Calculated properties

Ba$_3$W$_2$O$_9$ [R$\bar{3}$c], O 1s XPS peak
functional: hybrid DFT (HSE06)
core-level binding energy referenced to the VBM: 526.60 eV